Calculated properties

ordered Ta0.5Nb0.5VNi (Amm2)
functional: r²SCAN
crystallographic density Dx: 9.90 g/cm3
decomposition energy (negative if stable): 16 meV per atom
atomisation energy per atom: 5.70 eV per atom
density of states at the Fermi level: 0.85 per eV per atom

HoBi7Zn16V8O48 (P1)
functional: r²SCAN
crystallographic density Dx: 6.20 g/cm3
decomposition energy (negative if stable): 17 meV per atom

MgTa2N3 (P63/mcm)
functional: r²SCAN
crystallographic density Dx: 11.61 g/cm3
decomposition energy (negative if stable): -65 meV per atom
atomisation energy per atom: 6.72 eV per atom
density of states at the Fermi level: 0.00 per eV per atom

Pr15YI16O80 (C2)
functional: r²SCAN
crystallographic density Dx: 5.51 g/cm3
decomposition energy (negative if stable): 59 meV per atom

LuNiBC (P4/nmm)
functional: r²SCAN
crystallographic density Dx: 9.38 g/cm3
decomposition energy (negative if stable): -44 meV per atom
atomisation energy per atom: 6.34 eV per atom
density of states at the Fermi level: 0.16 per eV per atom

Ti2PtSi2 (C2/m)
functional: r²SCAN
crystallographic density Dx: 7.63 g/cm3
decomposition energy (negative if stable): 85 meV per atom
atomisation energy per atom: 5.74 eV per atom
density of states at the Fermi level: 0.58 per eV per atom

ErSi (Pnma)
functional: r²SCAN
crystallographic density Dx: 7.80 g/cm3
decomposition energy (negative if stable): -70 meV per atom
density of states at the Fermi level: 0.42 per eV per atom
lab value: density = 7.874 g/cm³ (FeB type, X-ray)

CaNiGe2 (Cmcm)
functional: PBEsol
crystallographic density Dx: 5.66 g/cm3
decomposition energy (negative if stable): -8 meV per atom
density of states at the Fermi level: 0.44 per eV per atom

ordered TiGe1.5Si0.5 (Pmma)
functional: r²SCAN
crystallographic density Dx: 6.06 g/cm3
decomposition energy (negative if stable): 54 meV per atom
atomisation energy per atom: 4.71 eV per atom
density of states at the Fermi level: 0.24 per eV per atom

Sc4Pd3Cu (P4/mmm)
functional: r²SCAN
crystallographic density Dx: 6.62 g/cm3
decomposition energy (negative if stable): -1 meV per atom
atomisation energy per atom: 4.79 eV per atom
density of states at the Fermi level: 0.58 per eV per atom

312 MAX phase Ti3GeC2
functional: r²SCAN
crystallographic density Dx: 5.42 g/cm3
atomisation energy per atom: 6.47 eV per atom
density of states at the Fermi level: 0.326 per eV per atom
lab value: density = 5.55 g/cm³ (theoretical density from lattice parameters)

AlSiCN (Pmc21)
functional: r²SCAN+rVV10
crystallographic density Dx: 3.24 g/cm3
decomposition energy (negative if stable): 200 meV per atom
atomisation energy per atom: 6.07 eV per atom

CaGa2I6 (R-3)
functional: r²SCAN+rVV10
crystallographic density Dx: 4.30 g/cm3
decomposition energy (negative if stable): 27 meV per atom
atomisation energy per atom: 2.83 eV per atom

YMnW2O8 (P-1)
functional: r²SCAN+U
crystallographic density Dx: 7.29 g/cm3
decomposition energy (negative if stable): 31 meV per atom

ordered Sc0.125Al0.875N (Cm)
functional: HSE06
crystallographic density Dx: 3.31 g/cm3
decomposition energy (negative if stable): 84 meV per atom

Rh4Ge5 (P-4c2)
functional: r²SCAN+rVV10
crystallographic density Dx: 9.02 g/cm3
decomposition energy (negative if stable): 8 meV per atom
atomisation energy per atom: 5.34 eV per atom
density of states at the Fermi level: 0.06 per eV per atom

Nb7S8 (P3m1)
functional: r²SCAN
crystallographic density Dx: 5.93 g/cm3
decomposition energy (negative if stable): 54 meV per atom
atomisation energy per atom: 5.75 eV per atom
density of states at the Fermi level: 0.56 per eV per atom

B2 YIr (Pm-3m)
functional: r²SCAN
crystallographic density Dx: 11.70 g/cm3
decomposition energy (negative if stable): 0 meV per atom
atomisation energy per atom: 6.48 eV per atom
density of states at the Fermi level: 0.25 per eV per atom

Ag2CdSnSe3S (P1)
functional: r²SCAN+rVV10
crystallographic density Dx: 5.64 g/cm3
decomposition energy (negative if stable): 9 meV per atom
atomisation energy per atom: 3.17 eV per atom

Ba3Ti3O8 (P-1)
functional: r²SCAN+U
crystallographic density Dx: 5.72 g/cm3
decomposition energy (negative if stable): 23 meV per atom

Pt4Zn3Ga (I4/mmm)
functional: r²SCAN
crystallographic density Dx: 15.22 g/cm3
decomposition energy (negative if stable): 13 meV per atom
atomisation energy per atom: 4.39 eV per atom
density of states at the Fermi level: 0.19 per eV per atom

Ag4Bi2O5 (Pnna)
functional: r²SCAN
crystallographic density Dx: 8.48 g/cm3
decomposition energy (negative if stable): 6 meV per atom
atomisation energy per atom: 3.42 eV per atom

Nd3NS3 (Pnma)
functional: r²SCAN+rVV10
crystallographic density Dx: 5.64 g/cm3
decomposition energy (negative if stable): -12 meV per atom

Ni5Cu3 (R-3m)
functional: r²SCAN
crystallographic density Dx: 9.33 g/cm3
decomposition energy (negative if stable): 49 meV per atom
atomisation energy per atom: 4.30 eV per atom
density of states at the Fermi level: 0.89 per eV per atom

Sc3HfN4 (Cmmm)
functional: r²SCAN
crystallographic density Dx: 6.73 g/cm3
decomposition energy (negative if stable): -4 meV per atom
atomisation energy per atom: 6.88 eV per atom
density of states at the Fermi level: 0.15 per eV per atom

Na4Sn3S8 (C2/c)
functional: r²SCAN
crystallographic density Dx: 3.19 g/cm3
decomposition energy (negative if stable): 28 meV per atom
atomisation energy per atom: 3.41 eV per atom
lab value: density = 3.23 g/cm³ (monoclinic)

FeIn3 (P42/mnm)
functional: LDA
crystallographic density Dx: 8.42 g/cm3
decomposition energy (negative if stable): 13 meV per atom

YbY15Pt16P16 (Fmm2)
functional: r²SCAN
crystallographic density Dx: 9.31 g/cm3
decomposition energy (negative if stable): 1 meV per atom
atomisation energy per atom: 5.86 eV per atom
density of states at the Fermi level: 0.42 per eV per atom

Lu17Al6ZrO36 (P1)
functional: r²SCAN
crystallographic density Dx: 8.54 g/cm3
decomposition energy (negative if stable): 56 meV per atom
atomisation energy per atom: 7.05 eV per atom

olivine MgNiSiO4
functional: r²SCAN+U+rVV10
crystallographic density Dx: 4.11 g/cm3
decomposition energy (negative if stable): 29 meV per atom

CdInGaTe4 (I-4)
functional: r²SCAN
crystallographic density Dx: 5.58 g/cm3
atomisation energy per atom: 2.69 eV per atom

RhB (P63/mmc)
functional: r²SCAN
crystallographic density Dx: 9.35 g/cm3
decomposition energy (negative if stable): -64 meV per atom
atomisation energy per atom: 6.25 eV per atom
density of states at the Fermi level: 0.13 per eV per atom